Crystal & Symmetry & System & Theory & Remark & Result \\
\hline
α-cristobalite SiO$_{2}$(101) with a single-silanol density of 4.9 nm⁻² & - & band of the Si-O stretch of OH bonded to Si (mixed with the bend of OH bonded to Si; motion of the slab's own bonds; the lower in wavenumber of 2 such; 2 modes per cell) at the reacting site after the step La-O-H* + HfCl4 → La-O-HfCl3* + HCl (earlier: LaCp3 binds at O-H and loses Cp as CpH, then H2O replaces the grafted group's Cp with OH, releasing CpH (twice)), cell area 1.6 nm² & r2SCAN+rVV10 & such values missed their lab check in r2SCAN+rVV10; the product may have lower forms & intensity-weighted harmonic frequency ΣI_iω_i/ΣI_i 910 1/cm; harmonic frequency ω of the deuterated analog (D for H) 907 1/cm \\
monoclinic hafnium oxide (HfO$_{2}$) & P2$_{1}$/c & ($\bar{1}$11) cleavage with H occupying interstitial sites on the fracture plane, monoclinic baddeleyite setting a < b < c with β = 100°, coverage 4.57 H nm⁻² = 2 per 1×1 in-plane cell, no net charge, cut through a 0.67 Å interplanar gap, both surfaces O-terminated & DFT (r2SCAN) & - & energy per unit area to pull the two half-crystals rigidly apart by 0.25 Å 0.362 J m⁻²; energy per unit area to pull the two half-crystals rigidly apart by 0.39 Å 0.708 J m⁻²; energy per unit area to pull the two half-crystals rigidly apart by 0.45 Å 0.861 J m⁻²; energy per unit area to pull the two half-crystals rigidly apart by 0.65 Å 1.342 J m⁻²; energy per unit area to pull the two half-crystals rigidly apart by 0.9 Å 1.837 J m⁻²; energy per unit area to pull the two half-crystals rigidly apart by 1.4 Å 2.470 J m⁻² \\